r²SCAN+rVV10 gives the 2×1-reconstructed Si$_{0.5}$Ge$_{0.5}$(100) surface, one H on each dimer atom, after it has adsorbed 1.6 HF per nm² (1.23 nm² supercell) (remark: a rebuilt layer, which a real surface needn't reach; from a provisional projection; one random arrangement of the alloy) a pre-modification mean ICOHP of intact back-bonds to Ge and Si at surface Si sites that receive 2 added F of -5.52 eV and a modified-surface average ICOHP of uncleaved back bonds to germanium and silicon, for surface silicon bound to 2 of the introduced fluorine atoms of -5.89 eV.